Simulation summary

1. MnCoPtGa, slab cut parallel to the (110) plane, roughly 8 angstroms thick: LDA density of states within about 0.2 eV of the Fermi energy 0.684 states/eV per atom, degree of spin polarisation around EF -2.07 %, max. atomic spin moment ms 3.814 μB
2. Si4C(11-20) slab (No. 166), thickness t = 5.2 Å: GGA-PBEsol density of states within about 0.2 eV of the Fermi energy 0.186 states/eV per atom
3. AgZn4 (C2/m), (001) surface, 16.5 Å film: r²SCAN (remark: doubtful) density of states within about 0.2 eV of the Fermi energy 0.252 states/eV per atom
4. WMoCr(100) slab (No. 129), thickness t = 9.1 Å: mBEEF density of states within about 0.2 eV of the Fermi energy 0.852 states/eV per atom